First-principles data

r²SCAN+U+rVV10 gives Cu1 Mg3 O4 (No. 142) a bulk modulus B of 171 GPa.